LDA on r²SCAN+rVV10 geometries predicts that tetragonal (P4mm) PbTiO3(001) sandwiched between short-circuited Pt(001) electrodes (tFE = 17 cation layers, TiO2-terminated, film strain εxx = εyy = -2%, FCC Pt strained to the FE lattice, sharp interfaces, single domain) (remark: the same calculation in HSE06 missed its lab check) has an electron barrier (interface that the polarization points away from) of 0.92 eV, an electron barrier (interface that the polarization points toward) of 1.16 eV, a hole barrier (interface that the polarization points away from) of 0.76 eV and a hole barrier (interface that the polarization points toward) of 0.52 eV. r²SCAN-D4//ωB97X-D3(BJ) gives the gas-phase dissociation SiMe2(NHSiMe3) → SiMe2 + NHSiMe3 (remark: not checked against measurements) a bond dissociation energy at 0 K of 3.83 eV. r²SCAN gives gadolinium-doped ZrO2, antipolar orthorhombic phase (Pbca), 6.25% of cation sites doped, 1.56% of oxygen sites vacant as compensation (Zr30Gd2O63 SQS supercell, one configuration, matched to the polar phase's (111) plane at +1% biaxial strain, own lowest-energy orientation) (remark: not checked against measurements) a shortest edge of the pseudocubic cell of 5.096 Å, a middle edge of the pseudocubic cell of 5.152 Å and a longest edge of the pseudocubic cell of 5.303 Å. r²SCAN ΔSCF predicts that the N_{O}-V_{O} complex in hexagonal La2O3 in P-3m1 (charge +1, on the O site with 4 La at 2.37 to 2.45 Å and the O site with 6 La at 2.73 Å, atom: N with 6 La at 2.51 to 2.98 Å and 2 O at 3.16 Å, part of the defect) (remark: such values missed their lab check) has a core-level N 1s binding-energy shift (relative to N on O's site at charge -1) of 0.18 eV, an initial-state part of the N 1s shift (relative to N on O's site at charge -1) of 0.41 eV and a final-state (screening) part of the N 1s shift (relative to N on O's site at charge -1) of -0.23 eV. LDA on r²SCAN+rVV10 geometries gives a polar Pca2_1 Hf0.5Zr0.5O2(001) slab between the (110) faces of two molybdenum electrodes shorted together (8-cation-layer monodomain film, cation-ordered, sharp interfaces, bcc Mo electrodes strained to the film lattice, 1/2 excess N per terminal cation at the top interface, P referenced to cubic fluorite and directed toward the top electrode) (remark: not checked against measurements; includes any change in the interface's reconstruction) an energy change from the stoichiometric interface (relative to N2 at 0 K, uncorrected) of -2.55 eV per N added. r²SCAN predicts that Sn at the coincidence interface of Cu(111) with Al-terminated wurtzite AlN(0001) (substituting for Cu 3.2 Å from the interface plane, one solute atom per 0.72 nm², matched at 13:9 surface cells, rotated by 13.9°, AlN strained by -2.2% and -2.2%) (remark: not checked against measurements; an idealized interface, with no sites tried inside the AlN) has a segregation energy from a substitutional site in bulk Cu (negative if bound) of -0.11 eV. r²SCAN predicts that a Ga atom (bonded to 4 O at 1.83 to 1.86 Å) in low-density amorphous InGaZnO4 (5.53 g/cm³) (undefected host, quenched structure no. 1) (remark: such values missed their lab check; a learned potential made the glass) has a quadrupole coupling C_Q of ⁷¹Ga of 12.6 MHz and a field-gradient asymmetry η of 0.26. r²SCAN ΔSCF on HSE06 geometries gives a Zn atom (bonded to 3 O at 1.87 to 2.06 Å and 1 N at 1.94 Å; bonded to the added N; 1.3 Å into the amorphous In3GaZn2O8 from the interface) at N on O's site with added H (charge +2; 1.6 Å into the amorphous In3GaZn2O8 from the interface) in a stack of amorphous In3GaZn2O8 with an amorphous HfO2 overlayer (remark: atoms' shifts narrowly missed their lab check; one small model of the interface; includes a wider rearrangement of the stack; a lower structure may be missing) a core-level Zn 2p binding-energy shift (relative to the mean line inside the amorphous In3GaZn2O8 without the defect) of -0.16 eV. PBEsol on HSE06 geometries predicts that the Te_{Si}-V_{Si} complex in diamond cubic Si (charge +1, spin 1/2, about Cs symmetry, nucleus: Si with 4 Si at 2.35 to 2.36 Å, 3.83 Å from the atom with the most spin, mean of 2 alike) (remark: the isotropic part lacks core polarization) has an isotropic ²⁹Si hyperfine coupling a of -23.6 MHz and an axial ²⁹Si hyperfine coupling b (A∥ = a + 2b) of -4.44 MHz. r²SCAN+rVV10 gives BuSH adsorbed on bare Ru(0001) (coverage 0.99 per nm², reacted: split into C4H9S (on Ru) and H (on Ru), 1 S-H bond opened) (remark: this method missed its lab check; other products may be lower) a reactive adsorption energy from the gas (negative if exothermic) of -3.57 eV. r²SCAN on r²SCAN+rVV10 geometries predicts that an F atom (in F4Mo; bonded to Mo; one of 3 alike) of reacted MoF6 (split into F4Mo (on Co and Si) and 2 × F (on Si)) on clean Si-Co-Si trilayer-terminated CoSi2(111) (coverage = 0.91/nm2) (remark: other products may be lower) has a Bader charge of F (ground state) of -0.58 e, a Bader charge of F (with the core hole, counting its charge) of 0.02 e, an adsorbate's gain of Bader electrons with the core hole (which overstates the charge transfer) of 0.80 and a range of the initial-state F 1s shifts over the like atoms (highest less lowest) of 0.19 eV. binary-encounter-Bethe (BEB) theory on Hartree-Fock orbitals with an ωB97M-V threshold gives gaseous CH2tBu (name: neopentyl radical) (remark: not checked against measurements) a total electron-impact ionization cross section at 70 eV of 13.3 Å², a total electron-impact ionization cross section at 100 eV of 13.0 Å², a total electron-impact ionization cross section at 200 eV of 10.3 Å², a total electron-impact ionization cross section at 500 eV of 5.99 Å² and a total electron-impact ionization cross section at 1000 eV of 3.62 Å². harmonic transition-state theory on rev-vdW-DF2 predicts that the surface reaction HI_ads → H_ads + I_ads on the Si termination of IrSi(011) (cell parameters b < a < c) (remark: this method missed its lab check on barriers; the saddle is mainly another motion than the bond's breaking) has a log10 of the forward rate constant in s⁻¹ (200 °C) of 11.9, a log10 of the forward rate constant in s⁻¹ (300 °C) of 12.1, a log10 of the forward rate constant in s⁻¹ (400 °C) of 12.2, a log10 of the backward rate constant in s⁻¹ (300 °C, per site at unit coverages) of 0.9 and a log10 of the reaction probability per collision from the gas (300 °C) of -0.1. r²SCAN+rVV10 predicts that one H2 molecule on free-standing graphene with a divacancy (remark: r2SCAN+rVV10 missed its lab check on the few such cases measured; the molecule can also react with the sheet) has an energy relative to the free gas (at the transition state for passing through) of 4.33 eV, an adsorption energy (in its physisorption well, negative if bound) of -0.051 eV and a barrier to pass through the sheet from its physisorption well of 4.38 eV. PBE0-D3(BJ)//ωB97X-D3(BJ) gives the gas-phase ion-pair formation e⁻ + GaH2Me → GaHMe⁺ + H⁻ + e⁻ (remark: not checked against measurements) a thermochemical threshold energy at 0 K of 9.13 eV. RPBE on r²SCAN geometries gives the I1 stacking fault on (0001) in Ti in P63/mmc (under 3% tensile strain along the plane's normal, counting the work against that constant stress) (remark: not checked against measurements) a fault energy of 137 mJ/m². HSE06 predicts that wurtzite AlN with Ga on 8.33% of the cation sites and Lu on 8.33% of the cation sites (stress-free, one quasi-random Al40Ga4Lu4N48 cell, single domain) (remark: not checked against measurements) has an elastic constant C11 of 361 GPa, an elastic constant C12 of 140 GPa, an elastic constant C13 of 115 GPa, an elastic constant C33 of 335 GPa and an elastic constant C44 of 107 GPa. transition-state theory on HSE06-D3(BJ)//r²SCAN+rVV10 predicts that the reaction OH* + benzotriazole → C6H4N3* + H2O on amorphous Al2O3 surface bearing 7.2 OH groups per nm² (surface cell area 1.11 nm², p = 10 Pa) (remark: r2SCAN+rVV10 missed its lab check on sticking probabilities; a higher saddle may lie on the way; includes a surface proton's move; one patch of a glass that a learned potential made; other bonds change too; the slab has a lower form) has a log10 of the net rate per site in s⁻¹, ignoring competing reactions (150 °C) of 3.7, a log10 of the net rate per site in s⁻¹, ignoring competing reactions (250 °C) of 4.3, a log10 of the net rate per site in s⁻¹, ignoring competing reactions (350 °C) of 4.3 and a log10 of the net rate per site in s⁻¹, ignoring competing reactions (450 °C) of 4.1. r²SCAN predicts that an O atom (bonded to 2 In and 1 Ga; 2.69 Å from the defect) at an O vacancy (charge 0; the missing O was bonded to 1 In and 2 Ga; nearest metals Ga at 1.3 Å, Ga at 1.6 Å, In at 2.2 Å, In at 3.4 Å and Ga at 3.4 Å) in amorphous mixed oxide of indium, gallium and zinc in the atomic proportions 1:4:1 (remark: such values missed their lab check; a learned potential made the glass) has a quadrupole coupling C_Q of ¹⁷O of 5.21 MHz and a field-gradient asymmetry η of 0.38. r²SCAN predicts that C on O's site next to interstitial F in α-quartz SiO2 in P3221 (in its lowest form at each charge) (remark: the supercell may bias an open shell's anisotropy; not checked against measurements) has a lowest principal value of the elastic dipole (positive if it expands the crystal) (charge 0) of 0.8 eV, a middle principal value of the elastic dipole (positive if it expands the crystal) (charge 0) of 4.1 eV and a highest principal value of the elastic dipole (positive if it expands the crystal) (charge 0) of 8.0 eV. CCSD(T)//ωB97X-D3(BJ) predicts that bond breaking in a free PI molecule to give neutral P and I atoms (remark: not checked against measurements) has a bond dissociation energy at 0 K of 2.01 eV. B2GP-PLYP-D3(BJ)//ωB97X-D3(BJ) predicts that the gas-phase dissociative electron attachment e⁻ + SiMeF → SiF⁻ + CH3 (remark: not checked against measurements) has a thermochemical threshold energy at 0 K of 2.35 eV. PBEsol predicts that zinc-blende-type Al0.67Sc0.33N alloyed with Zn and Ti at cation fractions of 4.17% and 4.17%, respectively (fully relaxed, single Al28Sc16Ti2Zn2N48 SQS) (remark: not checked against measurements) has an energy relative to the wurtzite phase of 104.0 meV per formula unit. PBE0-D3(BJ)//ωB97X-D3(BJ) predicts that the gas-phase electron-impact dissociative ionization e + ZrF(OH)3 → ZrF(OH)2⁺ + OH + 2e (remark: not checked against measurements) has a thermochemical threshold energy at 0 K of 12.08 eV. r²SCAN gives Al-doped Σ7 (321)[-111] symmetric tilt grain boundary in fcc Rh (solute on the Rh site 0.5 Å away from the interface plane, boundary area of 0.81 nm² per solute atom) (remark: this method missed its lab check) a segregation energy from a substitutional site in bulk Rh (negative if bound) of -0.12 eV. transition-state theory on r²SCAN+rVV10 gives tetrakis(dimethylamido)hafnium adsorbed on a full inhibitor layer of bis(dimethylamino)dimethylsilane (bound by SiMe2(NMe2)2 → SiC4H12N* + C2H6N*; 1.3 per nm²) on clean TiSi2(001) with the C54 structure (surface cell area 1.57 nm², p = 10 Pa) (remark: not checked against measurements; the slab has a lower form; with estimated vibrations) a log10 of the equilibrium fractional coverage by the intact molecule, ignoring reactions (250 °C) of -9.4. PBEsol on r²SCAN geometries gives Rh_Ta in a-TaB2 (averaged over the different sites) (remark: not checked against measurements; a learned potential made the glass; some hops differ from the host atom's; sites were chosen for an easy hop of the host's atom) a binding energy to a neighbouring Ta vacancy (positive if they attract) of -0.11 eV and an activation energy of the vacancy hop relative to Ta's own (barrier difference less binding) of -1.24 eV. r²SCAN on r²SCAN+rVV10 geometries predicts that a free-standing (110) film of 10 cation layers cut from rock salt (Fm-3m) MgO (2×2 cell, with 5 H2O taken up on each face per 50 Å² cell) (remark: not checked against measurements; some molecules are loosely bound and turn easily; sensitive to the arrangement of H) has a magnitude of the difference between its faces' vacuum levels of 0.00 eV. HSE06 on r²SCAN geometries predicts that an O atom (bonded to 1 In, 1 Ga and 1 Zn; 3.44 Å from the defect) at interstitial H (charge +1; as a hydroxyl; nearest metals Ga at 2.4 Å, Ga at 2.6 Å, In at 2.8 Å, Zn at 3.1 Å and In at 3.3 Å) in amorphous mixed oxide of indium, gallium and zinc in the atomic proportions 1:1:2 (remark: such values missed their lab check; a learned potential made the glass) has a quadrupole coupling C_Q of ¹⁷O of 4.26 MHz. PBEsol gives Cl substituting for Cu at the coincidence interface of Al-terminated θ-CuAl2(001) with TiN(001) (solute coverage 1 atom per 0.72 nm², 1:4 coincidence cell, 0° rotation, TiN strained 0.3% and 0.3%) (remark: not checked against measurements; an idealized interface, with no sites tried inside the TiN; the solute relaxes over 1 Å off that site) a segregation energy from a substitutional site in bulk CuAl2 (negative if bound) (most stable site) of -1.03 eV. r²SCAN+rVV10//rev-vdW-DF2 predicts that the reaction CH3CH2CH2CH* → CH3CH2CH2C* + H* on Si-terminated tetragonal WSi2(112) (remark: the same calculation in rev-vdW-DF2 missed its lab check) has an activation barrier from the adsorbed reactant of 0.81 eV. r²SCAN on HSE06 geometries gives S on O's site in monoclinic HfO2 in P21/c (charge +1, spin 1/2, on the O site with 3 Hf at a mean 2.08 Å, about C1 symmetry, nucleus: Hf with 6 O at 2.06 to 2.17 Å and 1 S at 2.44 Å, 2.44 Å from the atom with the most spin) (remark: this charge is never the stable one) a net spin on the atom (in its Voronoi cell) of -0.004 electrons.